Calculated properties

compound & space group & case & theory & remark & mean density of states in a window of roughly ±0.4 eV centred on E_F [states/eV per atom] \\
\hline
Ba5LaO6 & C2/m, No. 12 & neutral barium vacancy (VBa) (site 2 of 3), 36-atom cell & HSE06 hybrid DFT & - & 0.114 \\
Ti6Al7 & R-3m, No. 166 & gallium-on-aluminum substitution (GaAl) (6-fold site), 1 in 28 & r2SCAN meta-GGA & - & 0.577 \\
NbWTe4 & P-3m1, No. 164 & neutral tungsten vacancy (VW), 48-atom cell & HSE06 hybrid DFT & doubtful: the cells may differ in a second way, such as a distortion that only some of them made, so their differences needn't come from the stated change & 0.451 \\
RuIn2 & P4/mmm, No. 123 & - & MS-PBEl & - & 0.462 \\